DFT results

1. Nb3SBr6Cl (space group P3m1): r2SCAN+rVV10 number of 4d electrons per niobium atom in filled states 4.0, centre of gravity of the occupied Nb 4d states with respect to the top of the valence band -2.55 eV, number of 3p electrons per sulfur atom in filled states 4.3, centre of gravity of the occupied S 3p states with respect to the top of the valence band -3.14 eV, number of 4p electrons per bromine atom in filled states 5.2, centre of gravity of the occupied Br 4p states with respect to the top of the valence band -3.50 eV
2. La6AuIn (space group I4/mmm): DFT (r2SCAN) volume 32.3 Å^3/atom